BeLa₂GeO₆ (space group Fm3̄m)
functional: DD-RSH-CAM with spin-orbit coupling
theoretical band gap: 5.8 eV

Sn₅Zn₁₂Si₇N₂₄ (space group C2), Al atom occupying a Si lattice site
functional: the study of a defect (r²SCAN, against HSE06's band edges)
defect formation energy E_f (EF at midgap, most favorable chemical potentials): 0.40 eV

Al₄Ga₂O₉ (space group P3̄c1)
functional: r2SCAN meta-GGA
shear modulus: 139 GPa
tensile modulus: 352 GPa

HgMgSr₂P₂F₂ (space group P4̄m2)
functional: r²SCAN+rVV10
calculated density: 5.30 g/cc
energy above the convex hull of competing phases: 34 meV/atom
cohesive energy (E_coh): 4.03 eV/atom

TiZnN₂ (space group Pmc2₁)
functional: r2SCAN meta-GGA
theoretical minimum vertical gap between the valence and conduction bands: 2.85 eV

ZnCuLiGeS₄ (space group I4̄)
functional: HSE06 hybrid DFT
volume: 19 Å3/atom

Ag2GeTe3 (space group Cc)
functional: HSE06 hybrid DFT
theoretical band gap: 1.3 eV
expt.: Ag2GeTe3 (phase not stated): band gap = 0.25 eV (electrical)

AlLiCs₂Cl₆ (space group Fm3̄m)
functional: r2SCAN meta-GGA
net magnetization: 0.0 μ_B/atom

Ga₃InSe₅ (space group C2)
functional: HSE06 hybrid DFT
theoretical minimum vertical gap between the valence and conduction bands: 2.32 eV
bandgap calculated with spin–orbit coupling (SOC): 2.17 eV

TiMn₂Si (space group Fm3̄m)
functional: r2SCAN meta-GGA
calculated density: 6.49 g/cc
energy above the convex hull of competing phases: 90 meV/atom
cohesive energy (E_coh): 4.36 eV/atom
DOS(EF): 0.64 per eV per atom

Nb₃Al₂SeI₁₃ (space group P1)
functional: r²SCAN+rVV10
net magnetization: 0.0 μ_B/atom

Ru₃Sr₂O₈ (space group C2/m)
functional: r²SCAN+rVV10
volume: 14 Å3/atom